Calculated properties

compound  symmetry  theory  magnetic moment [μ_B/atom]
SrAlGeF  P3m1  r²SCAN  0.0
Cd2Zn2Te3S  C2  r²SCAN+rVV10  0.0